DFT results

wurtzite GaN (space group P63mc), Zn on Ga's site next to interstitial Be, charge +1, Cs symmetry, local vibrational mode: the 5th highest of 7, in a phonon gap / r2SCAN / share of the mode's kinetic energy (on the defect's Be): 0.47 / share of the mode's kinetic energy (on an N 1.75 Å from the defect's Be): 0.19 / share of the mode's kinetic energy (on an N 1.65 Å from the defect's Be, the higher in share of 2 such): 0.07 / share of the mode's kinetic energy (on an N 1.65 Å from the defect's Be, the lower in share of 2 such): 0.07 / share of the mode's kinetic energy (on a Ga 2.27 Å from the defect's Be, the higher in share of 2 such): 0.03 / share of the mode's kinetic energy (on a Ga 2.27 Å from the defect's Be, the lower in share of 2 such): 0.03